wurtzite-type ZnO with sodium substituted on 16.7% and yttrium on 16.7% of the cation sites, relaxed lattice parameters and positions (zero stress), one Zn32Na8Y8O48 SQS, no configurational averaging | r2SCAN+rVV10 | average AIM (Bader) charge of Zn: 1.26 e | average AIM (Bader) charge of Na: 0.85 e | average AIM (Bader) charge of Y: 2.16 e | average AIM (Bader) charge of O: -1.34 e
tetragonal (P42/nmc) Hf0.5Zr0.5O2 with Zn on 3.12% of the cation sites and compensating vacancies on 1.56% of the O sites, clamped to the polar phase's (111) plane at +2% biaxial strain, in its own lowest orientation, one quasi-random Zr16Hf15ZnO63 cell | r2SCAN+rVV10 (remark: the tetragonal cell is distorted, and is tetragonal only on average) | average AIM (Bader) charge of Zn: 1.36 e | average AIM (Bader) charge of Hf: 2.73 e | average AIM (Bader) charge of Zr: 2.69 e | average AIM (Bader) charge of O: -1.36 e
Li-doped zincblende ZnO (4.17% cation substitution) with charge-compensating vacancies on 2.08% of the O sites, relaxed lattice parameters and positions (zero stress), one Zn46Li2O47 SQS, no configurational averaging | r2SCAN+rVV10 | average AIM (Bader) charge of Zn: 1.27 e | average AIM (Bader) charge of Li: 0.89 e | average AIM (Bader) charge of O: -1.29 e